r²SCAN gives Co6ZnCd2Si3 (space group Cmmm) a calculated density of 8.488 g/cc, a ⟨d_NN⟩ of 2.403 Å, a cell length a of 3.840 Å, a b of 11.52 Å, a lattice parameter c of 6.438 Å and an average bond length from Zn to its 14 closest atoms of 2.770 Å.
r²SCAN gives Mg8NiPd5Cu2 (space group P2/m) a calculated density of 6.154 g/cc, a ⟨d_NN⟩ of 2.694 Å, a cell length a of 7.675 Å, a b of 4.431 Å, a lattice parameter c of 7.676 Å and a lattice parameter β (conventional cell) of 109.4 °.
GGA-PBEsol predicts that Sn3TeSeS2 (space group P-1) has a calculated density of 5.458 g/cc, a ⟨d_NN⟩ of 2.739 Å, a cell length a of 7.794 Å, a b of 7.819 Å, a lattice parameter c of 7.898 Å and an average bond length from Te to its 5 closest atoms of 3.063 Å.
GGA-PBEsol gives W6Mo3Cr3C7N5 (space group P1) a calculated density of 12.24 g/cc, a ⟨d_NN⟩ of 2.102 Å, a cell length a of 4.897 Å, a b of 4.897 Å, a lattice parameter c of 11.11 Å and an average bond length from N to its 6 closest atoms of 2.145 Å.
r²SCAN gives HfTa3Sb4 (space group R3) a calculated density of 12.33 g/cc, a ⟨d_NN⟩ of 2.802 Å, a cell length a of 7.701 Å, a lattice parameter c of 9.507 Å, an average bond length from Hf to its 13 closest atoms of 3.126 Å and an average bond length from Ta to its 13 closest atoms of 3.123 Å.
r²SCAN gives Ga6NP4As (space group R3) a calculated density of 4.641 g/cc, a ⟨d_NN⟩ of 2.199 Å, a cell length a of 6.497 Å, a lattice parameter c of 18.54 Å and a mean shortest distance from Ga to any other atom of 2.123 Å.
GGA-PBEsol gives Au2C3SeS2 (space group P-1) a calculated density of 6.684 g/cc, a ⟨d_NN⟩ of 1.802 Å, a cell length a of 4.374 Å, a b of 8.404 Å, a lattice parameter c of 8.936 Å and a mean shortest distance from S to any other atom of 1.765 Å.
HSE gives CdGa2SiAs4 (space group I-42m) a calculated density of 5.144 g/cc, a ⟨d_NN⟩ of 2.419 Å, a cell length a of 5.783 Å, a lattice parameter c of 11.19 Å and an average bond length from Ga to its 4 closest atoms of 2.473 Å.
r²SCAN gives ordered TiAuAl0.25In0.75 (space group Imm2) a calculated density of 10.44 g/cc, a ⟨d_NN⟩ of 2.715 Å, a cell length a of 4.592 Å, a b of 11.72 Å, a lattice parameter c of 7.985 Å and an average bond length from Al to its 11 closest atoms of 2.849 Å.
r²SCAN gives ordered Re3Fe3Al1.5Ga0.5 (space group Fmm2) a calculated density of 12.35 g/cc, a ⟨d_NN⟩ of 2.584 Å, a cell length a of 6.248 Å, a b of 8.266 Å, a lattice parameter c of 16.70 Å and an average bond length from Ga to its 14 closest atoms of 2.773 Å.
r²SCAN gives MoW2Pt12 (space group I4/m) a calculated density of 20.34 g/cc, a ⟨d_NN⟩ of 2.743 Å, a cell length a of 6.248 Å, a lattice parameter c of 11.73 Å, an average bond length from Mo to its 12 closest atoms of 2.774 Å and an average bond length from W to its 12 closest atoms of 2.770 Å.
HSE predicts that CsKPdH6 (space group F-43m) has a calculated density of 2.868 g/cc, a ⟨d_NN⟩ of 1.958 Å, a cell length a of 8.701 Å, an average bond length from K to its 12 closest atoms of 3.125 Å and an average bond length from Cs to its 12 closest atoms of 3.125 Å.
GGA-PBEsol gives ordered CaNi2Al0.5Ga1.5 (space group C222) a calculated density of 5.653 g/cc, a ⟨d_NN⟩ of 2.509 Å, a cell length a of 5.697 Å, a b of 9.982 Å, a lattice parameter c of 5.693 Å and an average bond length from Ga to its 4 closest atoms of 2.416 Å.
r²SCAN predicts that Hf3Ti2W (space group Cmmm) has a calculated density of 11.55 g/cc, a ⟨d_NN⟩ of 2.843 Å, a cell length a of 4.768 Å, a b of 14.80 Å, a lattice parameter c of 3.320 Å and an average bond length from Ti to its 12 closest atoms of 3.086 Å.
r²SCAN predicts that La2YMn4Sn4 (space group Immm) (remark: not the ground state) has a calculated density of 6.632 g/cc, a ⟨d_NN⟩ of 2.907 Å, a cell length a of 4.699 Å, a b of 7.375 Å, a lattice parameter c of 15.34 Å and an average bond length from La to its 6 closest atoms of 3.369 Å.
GGA-PBEsol gives Mg2SSe (space group Pmn21) a calculated density of 2.732 g/cc, a ⟨d_NN⟩ of 2.476 Å, a cell length a of 4.095 Å, a b of 8.210 Å, a lattice parameter c of 5.773 Å and an average bond length from Mg to its 4 closest atoms of 2.509 Å.
r²SCAN predicts that ordered Sr0.25Ca0.75HfSb2 (space group R-3m) has a calculated density of 6.892 g/cc, a ⟨d_NN⟩ of 2.990 Å, a cell length a of 8.456 Å, a lattice parameter c of 22.13 Å, an average bond length from Ca to its 6 closest atoms of 3.187 Å and an average bond length from Sr to its 6 closest atoms of 3.220 Å.
r²SCAN predicts that TaNbVW9 (space group Imm2) has a calculated density of 17.16 g/cc, a ⟨d_NN⟩ of 2.724 Å, a cell length a of 4.488 Å, a b of 6.347 Å, a lattice parameter c of 13.45 Å and an average bond length from V to its 8 closest atoms of 2.723 Å.
r²SCAN gives ordered Ba1.5Sr0.5Zn4AlSn3 (space group Fmm2) a calculated density of 6.123 g/cc, a ⟨d_NN⟩ of 2.884 Å, a cell length a of 9.183 Å, a b of 9.195 Å, a lattice parameter c of 22.98 Å and an average bond length from Ba to its 16 closest atoms of 3.602 Å.
r²SCAN predicts that ordered Lu2Sn0.5Ge1.5O7 (space group R-3m) has a calculated density of 8.471 g/cc, a ⟨d_NN⟩ of 1.976 Å, a cell length a of 7.042 Å, a lattice parameter c of 17.26 Å, an average bond length from Sn to its 6 closest atoms of 2.042 Å and an average bond length from Ge to its 6 closest atoms of 1.903 Å.
HSE predicts that Hg2Mg2Zn2SSe5 (space group Cm) has a calculated density of 5.439 g/cc, a ⟨d_NN⟩ of 2.499 Å, a cell length a of 13.81 Å, a b of 4.169 Å, a lattice parameter c of 11.82 Å and a lattice parameter β (conventional cell) of 115.3 °.
r²SCAN predicts that Ti5CrSi2 (space group P-4m2) has a calculated density of 4.914 g/cc, a ⟨d_NN⟩ of 2.493 Å, a cell length a of 4.893 Å, a lattice parameter c of 4.905 Å, an average bond length from Ti to its 14 closest atoms of 2.848 Å and an average bond length from Cr to its 14 closest atoms of 2.832 Å.
HSE predicts that Mg3LuSc2N3O3 (space group C2/m) has a calculated density of 5.386 g/cc, a ⟨d_NN⟩ of 2.176 Å, a cell length a of 9.842 Å, a b of 4.486 Å, a lattice parameter c of 6.264 Å and a lattice parameter β (conventional cell) of 107.4 °.
r²SCAN gives HfTi2ZrO8 (space group I-4) a calculated density of 6.391 g/cc, a ⟨d_NN⟩ of 1.894 Å, a cell length a of 4.953 Å, a lattice parameter c of 10.45 Å, an average bond length from Hf to its 4 closest atoms of 2.132 Å and an average bond length from Ti to its 4 closest atoms of 1.845 Å.